Computed values

Formula, Symmetry, Method, Relative change in optimized cell volume vs. vdW-DF2-B86R (rev-vdW-DF2) [%]
B2 ruthenium monoaluminide, -, r2SCAN+rVV10, -1.6
black elemental phosphorus, -, r2SCAN+rVV10, 2.3
B2 rhodium aluminide, -, RPBE, 3.1
face-centered cubic platinum, -, RPBE, 2.9
fcc aluminium, -, optB88-vdW, 1.0
D022 tantalum trialuminide, -, optB88-vdW, 0.6
B20 CoSi, P213, optB88-vdW, 1.4
D022 titanium trialuminide, -, optB88-vdW, 0.6
Mo, Im-3m, optB88-vdW, 1.2